Simulation summary

At the DFT-PBE level, rock salt InN shows a compression modulus of 161 GPa. Experimentally, InN (Fm-3m) has a bulk modulus of 163 GPa (rock-salt, high-pressure phase, zero-pressure value, energy-dispersive XRD). At the PET-MAD-S 1.6 (machine-learned potential) level, tetragonal Cu3F2Br4 (space group I4/mmm, no. 139) shows a compression modulus of 38 GPa. According to DFT-PBE, body-centered cubic W has a compression modulus of 305 GPa. In experiments on W (Im-3m), the bulk modulus is 300 GPa (single crystal, from single-crystal elastic constants). According to DFT-PBE, tetragonal Ag3Cu3N2 (space group P-4m2, no. 115) has a compression modulus of 89 GPa. At the PBE+D3 level, tetragonal In2AsSb (space group P-4m2, no. 115) shows a compression modulus of 45 GPa. According to DFT-PBEsol, hexagonal HgTe (space group P6_3/mmc, no. 194) has a compression modulus of 57 GPa. Experiment gives HgTe (F-43m) a bulk modulus of 43.7 GPa (single crystal, 290 K, from measured single-crystal stiffnesses). At the PET-OMAD-S (machine-learned potential) level, orthorhombic SnGe3S4 (space group Cmmm, no. 65) shows a compression modulus of 66 GPa. At the SevenNet-0 (machine-learned potential) level, trigonal Ti2MoN3 (space group P-3m1, no. 164) shows a compression modulus of 291 GPa. According to PET-MAD-S 1.6 (machine-learned potential), rhombohedral B5N4P (space group R3m, no. 160) has a compression modulus of 293 GPa. According to PET-OMat-S (machine-learned potential), W4Cu3 (space group Fmm2) has a compression modulus of 211 GPa. At the PET-MAD-S 1.6+D3(BJ) (machine-learned potential) level, monoclinic CdHgCl4 (space group C2/m, no. 12) shows a compression modulus of 25 GPa. At the DFT-PBEsol level, hexagonal K2CdZnBi2 (space group P-6m2, no. 187) shows a compression modulus of 21 GPa. At the DFT (LDA) level, rhombohedral AuAg (space group R-3m, no. 166) shows a compression modulus of 161 GPa. According to MACE-MPA-0 (machine-learned potential), rhombohedral Fe4Pd (space group R-3m, no. 166) has a compression modulus of 161 GPa. According to DFT-PBEsol, trigonal In2Ga3AlN6 (space group P3m1, no. 156) has a compression modulus of 167 GPa. At the MACE-MPA-0 (machine-learned potential) level, tetragonal V3PdZn8 (space group P4/mmm, no. 123) (remark: not the ground state) shows a compression modulus of 122 GPa.